[LAK on r2SCAN geometries] heavily doped InP (F-43m) with 1.56% substitution of P by Sn ([Sn] = 3.1×10²⁰ cm⁻³), periodic doping, neutral charge state, lattice vectors held at pristine r2SCAN+rVV10 values, SOC off (remark: not checked against measurements; its carriers are neither clearly free nor bound; the valence band edge is ill-defined): calculated mean energy of the majority-spin impurity band in the gap (above the valence band edge) = 0.13 eV, calculated bottom of the majority-spin impurity band in the gap (above the valence band edge) = 0.01 eV, calculated top of the majority-spin impurity band in the gap (above the valence band edge) = 0.24 eV, filling of the majority-spin impurity band in the gap = 99 %, share on Sn of the majority-spin impurity band in the gap = 22 %, share on Sn's neighbors of the majority-spin impurity band in the gap = 17 %